{"formula": "Rb5Np2Cl12", "sg": "P-1", "xc": "r2SCAN+U", "atomic volume [A^3/atom]": 32.8}
{"formula": "monoclinic Na₂GaCrO₄", "sg": "P2/m, #10", "xc": "r2SCAN+U", "atomic volume [A^3/atom]": 10.2}